At the LC-ωPBE-D3(BJ)/SMD//B3LYP-D4 level, aqueous-phase scission of the scandium–oxygen bond in Sc(OH)F(H2O)-OSc(OH)2(H2O) (a molecular model for Sc2O3) by the F⁻ ion (plus 3 explicit H2O, etchant conc. 1 M, route beginning with attachment of the incoming group to the metal) (remark: this method missed its lab check; the change with temperature is unreliable; the metal has fewer neighbors than in many solids, so may react far more easily than its film; the metal may hold too few waters; ωB97M-V's barriers on metals are below measured ones; forms with a further bridge, which can be much lower, were left out) shows a log10 of the Eyring rate per bond in s⁻¹ (80 °C, 1 mol/L of etchant) of 6.8.
At the r²SCAN level, SiC (space group F-43m) (under uniaxial tension along [210], all other stress components relaxed) shows a distance between the Si-C neighbours that the load stretches most (at 27.5% tensile strain) of 2.178 Å, a distance between the Si-C neighbours that the load stretches most (at 30% tensile strain) of 2.208 Å, a distance between the Si-C neighbours that the load stretches most (at 32.5% tensile strain) of 2.238 Å and a distance between the Si-C neighbours that the load stretches most (at 35% tensile strain) of 2.270 Å.
At the G0W0@ωB97X-D3(BJ)//ωB97X-D3(BJ) level, gaseous Ir(MeCp)(C2H4) (name: (ethylene)(methylcyclopentadienyl)iridium) (remark: not checked against measurements) shows a binding energy of occupied level 13 (counted from the highest, with levels of like energy grouped) of 14.9 eV, a binding energy of occupied level 14 (counted from the highest, with levels of like energy grouped) of 17.1 eV, a binding energy of occupied level 15 (counted from the highest, with levels of like energy grouped) of 18.2 eV, a binding energy of occupied level 16 (counted from the highest, with levels of like energy grouped) of 18.6 eV, a binding energy of occupied level 17 (counted from the highest, with levels of like energy grouped) of 21.6 eV and a binding energy of occupied level 18 (counted from the highest, with levels of like energy grouped) of 23.1 eV.
At the HSE06 ΔSCF on r²SCAN+rVV10 geometries level, an Al atom (in CH3Al; bonded to C, and to 2 N and Ga of the surface) of reacted AlMe3 (split into CH3Al (on Ga and N) and 2 × CH3 (on Ga)) on GaN(10-10) (clean surface) (surface coverage 1.01 nm⁻²) (remark: its lab check passed, but had no case like this; its calibration, in a metal, may not carry over; other products may be lower) shows a core-level Al 2p3/2 binding energy (from the vacuum level of the adsorbate-free surface, calibrated to one measured line) of 79.17 eV.
At the rev-vdW-DF2 level, the reaction CH3CH* → CH3* + CH* on Mo/Si-terminated tetragonal MoSi2(110) (remark: not checked against measurements) shows a reaction energy (each species adsorbed separately) of -0.46 eV.
According to PBEsol ΔSCF on r²SCAN geometries, a nearest-neighbor As_Ge–Bi_Ge pair in diamond-cubic Ge (space group Fd-3m) (at the measured lattice, charge 0, atom: Bi with 3 Ge at 2.71 Å and 1 As at 3.30 Å, part of the defect) (remark: such values missed their lab check, which had only other elements; one k-point can split like atoms by about 0.3 eV; the frozen core may make Bi's shifts too large) has a core-level Bi 4f binding-energy shift (relative to Bi on Ge's site at charge +1) of -0.67 eV.
According to r²SCAN-D4/SMD//B3LYP-D4, H2O2/NH3-mediated oxidation of the Ge-Ge bond of GeH2(OH)-GeH3 (cluster model for Ge) in water (3 additional explicit water molecules, 1 M preassociated etchant, single-step oxidation) (remark: this method missed its lab check; the change with temperature is unreliable; ωB97M-V's barriers for Ge and SiGe are far above those from measured etch rates) has a log10 of the Eyring rate per bond in s⁻¹ (80 °C, 1 mol/L of preassociated etchant) of 1.5.
At the r²SCAN level, an In atom (neighbours O at 2.07, 2.12, 2.13, 2.15 and 2.19 Å; nearest metal Ga at 3.05 Å; 4.55 Å from the defect) at an O vacancy (charge +1; the missing O was bonded to 3 Ga; nearest metals Ga at 1.9 Å, Ga at 2.0 Å, Ga at 2.4 Å, Ga at 2.9 Å and In at 3.7 Å) in amorphous In-Ga oxide (In:Ga = 1:5) (remark: a learned potential made the glass; this form is never the stable one in HSE06) shows a net s spin on the atom (in its PAW sphere) of 0.002 electrons, a net p spin on the atom (in its PAW sphere) of 0.001 electrons and a net d spin on the atom (in its PAW sphere) of 0.001 electrons.
At the r²SCAN+rVV10 level, a surface N atom (bonded to 5 Ta, and to Ta of the adsorbate; 0.6 Å below the adsorbate-free surface's top heavy atom) beside intact adsorbed TaCl5 on clean, distorted cubic TaN(100) surface (surface coverage 0.65 nm⁻²) (remark: the thin slab distorts; the surface is metastable, as it has a lower form) shows a shortest bond length N-Ta of 2.20 Å, a longest bond length N-Ta of 2.25 Å and a bond length N-Ta (to the adsorbate) of 2.22 Å.
According to r²SCAN-D4//ωB97X-D3(BJ), the reactant complex of the gas-phase ligand exchange Cu(acac)2 + SiCl4 → Cu(acac)Cl + SiCl3OC(CH3)(CHC(CH3)(O)) (doublet; acac: acetylacetonate) (remark: not checked against measurements) has an enthalpy at 298 K relative to the separated reactants of -22.4 kJ/mol.
At the rev-vdW-DF2 level, the band of the O-H stretch of weakly hydrogen-bonded OH bonded to Si and Zn (one mode per cell) at the reacting site before the step Zn-O-H* + Hf(NMe2)4 → Zn-O-Hf(NMe2)3* + HNMe2 (earlier: ZnMe2 binds at O-H and loses Me as CH4, then H2O replaces the grafted group's Me with OH, releasing CH4) on OH-terminated α-cristobalite SiO2(101) with 4.9 single Si-OH groups per nm² (1.6 nm² supercell) shows a mean length of the stretching bonds of 0.982 Å.
According to binary-encounter-Bethe (BEB) theory on G0W0 levels//ωB97X-D3(BJ), gaseous SiClBr (name: bromochlorosilylene) (remark: not checked against measurements) has a total electron-impact ionization cross section at 10 eV of 0.0165 Å², a total electron-impact ionization cross section at 12 eV of 0.592 Å², a total electron-impact ionization cross section at 15 eV of 2.36 Å², a total electron-impact ionization cross section at 20 eV of 5.28 Å², a total electron-impact ionization cross section at 30 eV of 8.78 Å² and a total electron-impact ionization cross section at 50 eV of 11.0 Å².
At the harmonic transition-state theory on rev-vdW-DF2 level, the reaction Al(Me-amd)I2* → AlI2* + Me-amd* on Al/Cu-terminated θ-CuAl2(101) (Me-amd: N,N'-dimethylacetamidinate) (remark: this method missed its lab check on barriers; a lower minimum than the products' lies just after the saddle) shows a log10 of the backward rate constant in s⁻¹ (300 °C, per site at unit coverages) of 13.1.
At the r²SCAN+rVV10 level, the reaction Si-O + HCl → Si-Cl + H-O of one molecule with one Si-O bond in a-SiO_x with x = 1.5 (simulation cell: Si44O66) (attack at the Si of one SiO4 unit, 1.63 Å bond taken as typical, leaving O shared by 2 Si with a bridging angle of 156°) (remark: the glass is a bond-switching model) shows a zero-point correction to the energy of the molecule beside the bond before it reacts (relative to the free gas and the empty glass) of 0.07 eV, a zero-point correction to the transition-state energy (relative to the free gas and the empty glass) of 0.12 eV and a zero-point correction to the reaction energy (from the free gas and the empty glass) of 0.14 eV.
At the r²SCAN level, a nearest-neighbor Li_Zn–V_Se pair in zinc-blende ZnSe (space group F-43m) (charge -1, C3v symmetry, atom: the defect's Li, with 3 Se as neighbours) (remark: the structure may be metastable in r2SCAN) shows a single-atom (Einstein) wavenumber (stiffest axis, with all other atoms held) of 366 cm-1, a single-atom (Einstein) wavenumber (middle axis, with all other atoms held) of 366 cm-1 and a single-atom (Einstein) wavenumber (softest axis, with all other atoms held) of 207 cm-1.
According to HSE06, a Si dangling bond with three N back-bonds plus an added F atom near the interface between Si3N4 and the polar faces of Al0.25Ga0.75N (a-Si3N4/Al0.25Ga0.75N(000-1) N-face, interface 2, 1.0 Å into the a-Si3N4) (remark: one site in one model; the site was built around H, so may be tight; a lower structure may be missing; not checked against measurements) has a binding energy (positive if bound) relative to interstitial F 4.7 Å into the amorphous Si3N4 (Fermi level at the VBM of Al0.25Ga0.75N) of 3.65 eV, a binding energy (positive if bound) relative to interstitial F 4.7 Å into the amorphous Si3N4 (Fermi level at mid-gap of Al0.25Ga0.75N) of 2.54 eV and a binding energy (positive if bound) relative to interstitial F 4.7 Å into the amorphous Si3N4 (Fermi level at the CBM of Al0.25Ga0.75N) of 1.77 eV.
At the r²SCAN level, a freestanding 0.83-nm-diameter nanowire oriented along the [100] direction of AuAl2 (space group Fm-3m) (18 atoms/cell, cell formula Al12Au6) (remark: this method missed its lab check on elements' work functions) shows a work function of 4.20 eV.
At the HSE06 level, a nearest-neighbor La_Zr–Nb_Zr pair in m-ZrO2 (charge +1, spin 1/2, about C1 symmetry, nucleus: O with 1 O at 2.10 Å and 4 Zr at 2.21 to 2.51 Å, with the most spin) (remark: a lower, rearranged state exists) shows a principal ¹⁷O hyperfine value (smallest in size) of 4.10 MHz, a principal ¹⁷O hyperfine value (middle in size) of 5.10 MHz, a principal ¹⁷O hyperfine value (largest in size) of -229 MHz and a core-polarization part of the isotropic ¹⁷O hyperfine coupling of 67.2 MHz.
According to r²SCAN on HSE06 geometries, a nearest-neighbor Nb_Hf–Sn_Hf pair in monoclinic HfO2 (charge 0, spin 1/2, about C1 symmetry, nucleus: Nb with 7 O at 1.98 to 2.27 Å, part of the defect and with the most spin) (remark: transition-metal guests' couplings missed their lab check; the orbital term is left out, and may be large; in a test radical the isotropic part was over 25% off the all-electron value) has an axial ⁹³Nb hyperfine coupling b (A∥ = a + 2b) of 97.8 MHz.
According to HSE06, interstitial As in MgZn3Se4 (space group P-43m) (an ordered alloy) (remark: a lower state may be missing; a further charge may be stable; this method missed its lab check) has a lowest stable charge of -1 e.
At the LC-ωPBE-D3(BJ)/SMD//B3LYP-D4 level, the aqueous oxidation of the Si-Si bond of SiH(SiH3)2-SiH3 (a cluster model of silicon) by H2O2 (2 further explicit waters, etchant at 1 mol/L, multistep oxidation) (remark: this method missed its lab check; the change with temperature is unreliable) shows a log10 of the Eyring rate per bond in s⁻¹ (80 °C, 1 mol/L of etchant) of -10.5.
At the PBEsol on HSE06 geometries level, In on Si's site next to interstitial Cr in diamond cubic Si (space group Fd-3m) (charge 0, spin 5/2, about C3v symmetry, nucleus: Si with 4 Si at 2.35 to 2.42 Å and 1 Cr at 2.74 Å, 2.74 Å from the atom with the most spin, mean of 3 alike) (remark: the isotropic part lacks core polarization) shows an isotropic ²⁹Si hyperfine coupling a of 2.79 MHz and an axial ²⁹Si hyperfine coupling b (A∥ = a + 2b) of -1.59 MHz.
According to PBEsol, a Rh monomer on a pseudomorphic Co monolayer supported on Rh(111) (remark: not checked against measurements; a lower site may have been missed; it's partly embedded in the top layer; the added element's arrangement is assumed) has a hopping diffusion barrier in the easiest direction of 0.267 eV and a barrier for exchange with a surface atom of 0.618 eV.
According to r²SCAN, oxygen interstitial defect in amorphous In-Ga-Zn oxide of metal composition In:Ga:Zn = 1:2:1 (at a site where it rests at charge 0 as a peroxide ion, with O bonded to In at 2.11 Å, Zn at 2.11 Å, and O bonded to Ga at 1.85 Å, In at 2.32 Å, Fermi level at the conduction band minimum, against ½O2) (remark: a learned potential made the glass; not checked against measurements, and a related check on crystals missed; one site in one model) has a formation energy (charge -2) of -1.33 eV.
According to ωB97M-V//r²SCAN+rVV10, O3 on a GaAs(110) slab terminated by one OH per top Ga atom and one H per top As atom (coverage 0.74 per nm², reacted: O3H (with H from the surface, on As)) (remark: not checked against measurements; the surface is metastable, as it has a lower form; other products may be lower) has a reactive adsorption energy from the gas (negative if exothermic) of -2.62 eV.
At the r²SCAN-D4//ωB97X-D3(BJ) level, the gas-phase formation of Nb(CH3O)(CH3)2Cl2 and CH4 from Nb(CH3)3Cl2 and CH3OH by protonolysis (remark: the same calculation in ωB97M-V missed its lab check on activation energies) shows an activation enthalpy at 298 K (from separated reactants, singlet path) of 18.0 kJ/mol.
According to r²SCAN, GaSb (F-43m) with Te on 6.25% of the Sb sites (1.1×10²¹ cm⁻³) (periodic array of neutral dopants, at the undoped r2SCAN+rVV10 lattice, no spin-orbit coupling) (remark: the same calculation in HSE06 missed its lab check) has a calculated change in the band gap on doping (between the host-like band edges) of -0.021 eV.
At the PBEsol on HSE06 geometries level, Pt_Ga in zinc-blende GaP (space group F-43m) (charge +1, spin 1, about Cs symmetry, nucleus: P with 4 Ga at 2.35 to 2.36 Å, 5.96 Å from the atom with the most spin, mean of 2 alike) (remark: the ground state is unsure; the isotropic part lacks core polarization; in a test radical the isotropic part was over 25% off the all-electron value) shows an isotropic ³¹P hyperfine coupling a of 16.6 MHz and an axial ³¹P hyperfine coupling b (A∥ = a + 2b) of 7.58 MHz.
At the RPBE on rescaled rev-vdW-DF2 geometries level, inward diffusion of B at the stepped Ir(211) surface (1.4 B atoms/nm², from its most stable site up to 2.15 Å deep to that 2.15 to 4.3 Å deep) (remark: not checked against measurements) shows an overall barrier (without zero-point energy) of 2.27 eV.
At the rev-vdW-DF2//r²SCAN+rVV10 level, the ligand transfer F* + GaCl3 → Cl* + GaFCl2, which hands Cl to a top In atom (originally bonded to 3 O and 3 F) on surface-fluorinated bixbyite In2O3(111) (F coverage: 3.4 atoms/nm²) (surface unit cell of 1.78 nm²) (remark: not checked against measurements) shows a reaction energy (from the separated reactants to the separated products) of -0.02 eV, a reaction energy (from the separated reactants to the adsorbed products, before desorption) of -1.84 eV and a desorption energy of the gaseous product of 1.82 eV.
At the r²SCAN+rVV10 level, the etch step *NbBr2 + *Br → NbBr3(g) (the Nb is an adatom, and takes Br from the terrace) on Nb(110) with a terrace Br coverage of 0.8 nm⁻² (surface unit cell of 1.23 nm²) shows a Bader charge of the reacting Nb atom at the transition state of 0.43 e and a Bader charge of the reacting Br atom at the transition state of -0.66 e.
At the transition-state theory on r²SCAN+rVV10 level, a single Fe adatom at a close-packed step of Pt(100) (remark: this method missed its lab check on barriers) shows a rate per path of descending the step by a hop (25 °C) of 6.3e-10 s⁻¹, a rate per path of descending the step by a hop (100 °C) of 1.5e-05 s⁻¹, a rate per path of descending the step by a hop (250 °C) of 1.5 s⁻¹ and a rate per path of descending the step by a hop (400 °C) of 910 s⁻¹.